First-principles data

Within r²SCAN, a substitutional lanthanum impurity at the gallium site in GaN (neutral charge state) is found to have a La displacement from the ideal lattice site of 0.01 Å. A substitutional lanthanum impurity at the gallium site in GaP (neutral charge state) was studied in r²SCAN, where its La displacement from the ideal lattice site equals 0.00 Å. Within r²SCAN, La on Si's site in 3C-SiC (F-43m) (neutral, 1 unpaired electron) is found to have a La displacement from the ideal lattice site of 0.19 Å. Within r²SCAN, a substitutional lanthanum impurity at the magnesium site in MgO (charge state +1) is found to have a La displacement from the ideal lattice site of 0.00 Å.